DFT results

SevenNet-l3i5 (machine-learned potential) gives Ni₃O₈ (R-3, No. 148) (remark: not the ground state) a cell volume per atom of 11 Å^3/atom.
hybrid DFT (HSE06) predicts that 4H-ZnS (P63mc) (-1% uniaxial strain along [11-20]) has a calculated lowest direct bandgap of 3.409 eV. As measured, unstrained ZnS (4H, P63mc) has a band gap of 3.85 eV.
DFT (PBEsol) gives La2NiGa (P4/mmm) (remark: without LO-TO splitting) a top zone-centre optical mode of 130 cm⁻¹.
hybrid DFT (HSE06) gives FeGa₅La (P4/mmm, No. 123) (remark: not the ground state; doubtful) a ΔH_f of -0.2 eV/atom.
HSE12 gives Ni₃Ta (Pm-3m, No. 221) an electronic density of states near the Fermi level (within about 0.2 eV) of 1.367 states/eV per atom and a Fermi velocity averaged over the Fermi surface of 2.073 10⁵ m/s.
DFT (r2SCAN) predicts that Ag₂Au₂In (C2/m, No. 12) has a ΔH_f of -0.1 eV/atom.
PET-OMAD-S (machine-learned potential) gives Ge₂LaRu₂Sr (P4mm, No. 99) a cell volume per atom of 22 Å^3/atom.
optB88-vdW predicts that AsGa₃NP (Imm2, No. 44) has a ΔH_f of -0.2 eV/atom.
hybrid DFT (HSE06) predicts that Heusler InPd₂Ti (remark: without LO-TO splitting) has a top zone-centre optical mode of 191 cm⁻¹.
DFT (r2SCAN) predicts that AlMoNi₂ (P4/mmm, No. 123) has a ΔH_f of -0.3 eV/atom.
DFT (r2SCAN) gives ordered VW₀.₅Mo₀.₅ (Fm-3m, No. 225) (pressure: 6 GPa) a minimum optical phonon frequency ω_min at the Γ point (imaginary modes negative) of 201.1 cm⁻¹.
SevenNet-l3i5 (machine-learned potential) gives Ga₂TaTi₄V (I4/mmm, No. 139) (under biaxial strain of -1% in the (001) plane) (remark: doubtful: it relaxed to a cell whose proportions differ from the given one's by over 8%) a minimum optical phonon frequency ω_min at the Γ point (imaginary modes negative) of -38.72 cm⁻¹.
DFT (r2SCAN) predicts that PNbO4 (Cmcm) has a cell volume per atom of 16 Å^3/atom.
r2SCAN+D3(BJ)-ATM predicts that B₃CNb₂Ta₂W₄ (Cm, No. 8) has a cell volume per atom of 13 Å^3/atom.
DFT (r2SCAN) gives LaPt₂Sn₂ (I4/mmm, No. 139) a cell volume per atom of 23 Å^3/atom.
DFT (PBEsol) gives AlBN2 (P-4m2) (+1% biaxial strain in the (001) plane) a cell volume per atom of 8 Å^3/atom.